Simulation summary

CdZnGe2P4 (space group I-4)
functional: r²SCAN+rVV10
formation energy: -0.2 eV/atom

tetragonal BiOI (space group P4/nmm, tetragonal)
functional: HSE06+D3
formation energy: -1.0 eV/atom